DFT results

CaScCu2Ge2 (P-3m1), (11-20) facet, 8.4 Å thick layer by DFT (PBEsol) => average DOS within approximately ±0.2 eV of the Fermi level 0.471 states/eV per atom
Zr5In3, film with its surfaces parallel to the (110) planes, ~8 Å thick ({101} of the parent tetragonal lattice) by DFT (PBEsol) => average DOS within approximately ±0.2 eV of the Fermi level 1.277 states/eV per atom
CoNi5 (P-6m2), (11-20) facet, 4.9 Å thick layer by DFT (r2SCAN) => average DOS within approximately ±0.2 eV of the Fermi level 0.986 states/eV per atom, spin polarization around the Fermi energy -65.80 %, largest atomic spin magnetic moment 2.183 μ_B
Pu2Pd2In (P4/mbm), (101) facet, 3.5 Å thick layer by DFT (LDA) (remark: not the ground state) => average DOS within approximately ±0.2 eV of the Fermi level 5.175 states/eV per atom, spin polarization around the Fermi energy 91.14 %, largest atomic spin magnetic moment 5.362 μ_B
LaRhSn (P-62m) by DFT (r2SCAN) => average DOS within approximately ±0.2 eV of the Fermi level 0.702 states/eV per atom
Ca2RuRhO6 (C2/m), (110) facet, 11.9 Å thick layer by DFT (r2SCAN) (remark: doubtful) => average DOS within approximately ±0.2 eV of the Fermi level 0.328 states/eV per atom, largest atomic spin magnetic moment 1.277 μ_B
NbTi5C6 (C2/m), (010) facet, 13.8 Å thick layer by r²SCAN+SOC => average DOS within approximately ±0.2 eV of the Fermi level 0.277 states/eV per atom
MnPtCuAl, film with its surfaces parallel to the (110) planes, thickness ≈ 11 Å by DFT (r2SCAN) => average DOS within approximately ±0.2 eV of the Fermi level 0.402 states/eV per atom, spin polarization around the Fermi energy -15.20 %, largest atomic spin magnetic moment 4.272 μ_B